First-principles data

Crystal  System  Functional  Remark  Reaction enthalpy at 298 K [eV]
reaction Ni(CH2CHCH2)2(g) + SiH2I2(g) → NiSi(s) + 3 C2H2(g) + 3 H2(g) + I2(g)  -  ωB97M(2) with measured sublimation enthalpies and rev-vdW-DF2's formation energy of the solid  the same calculation in ωB97M-V missed its lab check  6.73
the reaction Mo(C6H6)2(g) + 2 SiH2I2(g) → MoSi2(s) + 6 C2H2(g) + 2 H2(g) + 4 I(g)  -  ωB97M(2) with measured sublimation enthalpies and rev-vdW-DF2's formation energy of the solid  the same calculation in ωB97M-V missed its lab check  16.88
reaction Ir(CH2CHCH2)(CO)3(g) + HCHO(g) → Ir(s) + CH2CCH2(g) + 4 CO(g) + 3/2 H2(g)  -  CCSD(T) with measured sublimation enthalpies  -  2.52
reaction Pt(CH3)2(cod)(g) + 1/2 CH3OH(g) → Pt(s) + 5 C2H2(g) + 1/2 CO(g) + 5 H2(g)  cod: 1,5-cyclooctadiene  ωB97M-V with measured sublimation enthalpies  this method missed its lab check  11.20
reaction MoCp(CO)2(NO)(g) + 4 O2(g) → Mo(s) + 4 CO2(g) + 3 CO(g) + 5/2 H2(g) + 1/2 N2(g)  -  ωB97M(2) with measured sublimation enthalpies  the same calculation in ωB97M-V missed its lab check  -16.84
reaction Ru(dmpd)2(g) + 8 O3(g) → Ru(s) + 10 CO2(g) + 4 CO(g) + 11 H2(g)  dmpd: 2,4-dimethylpentadienyl  CCSD(T) with measured sublimation enthalpies  -  -58.99
reaction CoCp2(g) + 10 HCOOH(g) → Co(s) + 20 CO(g) + 15 H2(g)  -  ωB97M-V with measured sublimation enthalpies  this method missed its lab check  13.78
reaction 2 Ni(CH2CHCH2)Cp(g) + 17/2 [AlH(CH3)2]2(g) → Ni2Al3(s) + 2 Al(CH2CHCH2)(CH3)2(g) + 2 AlCp(g) + 10 Al(CH3)3(g) + 17/2 H2(g)  -  ωB97M(2) with measured sublimation enthalpies and rev-vdW-DF2's formation energy of the solid  the same calculation in ωB97M-V missed its lab check  5.25
reaction 9 Cu(P(CH3)3)Cp(g) + 15/2 [AlH(CH3)2]2(g) → Cu9Al4(s) + 3 Al(CH3)2Cp(g) + 8 Al(CH3)3(g) + 6 CpH(g) + 9 P(CH3)3(g) + 9/2 H2(g)  -  CCSD(T) with measured sublimation enthalpies and rev-vdW-DF2's formation energy of the solid  -  3.53
reaction Ni(iPr-dad)2(g) + 2 (CH3)3CNH2(g) → Ni(s) + 6 CH3CH(CH3)NCH2(g)  iPr-dad: 1,4-diisopropyl-1,4-diazabutadiene  ωB97M-V with measured sublimation enthalpies  this method missed its lab check  3.24
reaction 2 Ru(Me-amd)2(CO)2(g) + 3/2 Si2H6(g) → Ru2Si3(s) + 4 CH3NCCH2(g) + 4 HCN(g) + 4 CO(g) + 21/2 H2(g)  Me-amd: N,N'-dimethylacetamidinate  CCSD(T) with measured sublimation enthalpies and rev-vdW-DF2's formation energy of the solid  -  10.05
the reaction Rh(hfac)(CO)2(g) + 17/2 H2(g) → Rh(s) + 4 CO(g) + 3 CH4(g) + 6 HF(g)  hfac: hexafluoroacetylacetonate  CCSD(T) with measured sublimation enthalpies  -  -4.70